DFT results

Within r2SCAN, tetragonal VTaP2O10 (space group P4mm, no. 99) (4 GPa) is found to have an onset of strong absorption (10 per μm) of 2.472 eV, a reflectance at 589 nm of 18.42 %, a refractive index at 589 nm of 2.500, an extinction coefficient at 589 nm of 0.093, a refractive index at 193 nm of 1.862 and an extinction coefficient at 193 nm of 1.179. Within LAK, tetragonal ordered MgTiIrIn0.5Al0.5 (space group P-4m2, no. 115) (+1% (001) biaxial strain, out-of-plane dimension fixed) is found to have an onset of strong absorption (10 per μm) of 1.569 eV, a reflectance at 589 nm of 57.46 %, a refractive index at 589 nm of 5.699, an extinction coefficient at 589 nm of 2.952, a refractive index at 193 nm of 1.491 and an extinction coefficient at 193 nm of 2.231. Within HSE06+D3, orthorhombic SbNO2F6 (space group Cmmm, no. 65) is found to have an onset of strong absorption (10 per μm) of 8.368 eV, a reflectance at 589 nm of 3.152 %, a refractive index at 589 nm of 1.432, an extinction coefficient at 589 nm of 0.000, a refractive index at 193 nm of 1.610 and an extinction coefficient at 193 nm of 0.022. Within PBEsol, rhombohedral RbICl6 (space group R-3m, no. 166) is found to have an onset of strong absorption (10 per μm) of 2.039 eV, a refractive index at 589 nm of 3.654, a refractive index at 193 nm of 1.266 and an extinction coefficient at 193 nm of 0.000. Within sX-LDA, KTlPb2Br6 (space group R3) is found to have an onset of strong absorption (10 per μm) of 3.409 eV, a reflectance at 589 nm of 14.49 %, a refractive index at 589 nm of 2.230, an extinction coefficient at 589 nm of 0.000, a refractive index at 193 nm of 1.435 and an extinction coefficient at 193 nm of 1.406. Within r2SCAN, orthorhombic Ag2GeSTe2 (space group Cmc2_1, no. 36) (uniaxial [100] strain of -0.8%) is found to have an onset of strong absorption (10 per μm) of 0.964 eV, a reflectance at 589 nm of 30.25 %, a refractive index at 589 nm of 2.924, an extinction coefficient at 589 nm of 1.171, a refractive index at 193 nm of 1.795 and an extinction coefficient at 193 nm of 1.998. SbAlO3 (space group R3m) was studied in r2SCAN, where its onset of strong absorption (10 per μm) equals 3.877 eV, its reflectance at 589 nm equals 15.14 %, its refractive index at 589 nm equals 2.274, its extinction coefficient at 589 nm equals 0.000, its refractive index at 193 nm equals 2.153 and its extinction coefficient at 193 nm equals 1.362. HRhS2 (space group Pmn21) was studied in HSE06+D3(BJ), where its onset of strong absorption (10 per μm) equals 1.927 eV, its reflectance at 589 nm equals 42.58 %, its refractive index at 589 nm equals 4.597, its extinction coefficient at 589 nm equals 0.836, its refractive index at 193 nm equals 1.728 and its extinction coefficient at 193 nm equals 1.326.